Calculated properties

V5Al2 [C2/m], (100) surface, 4.6 Å film by r2SCAN -> mean distance to the closest neighbouring atom 2.426 Å, film thickness (nucleus to nucleus) 3.215 Å, min. internuclear distance 2.193 Å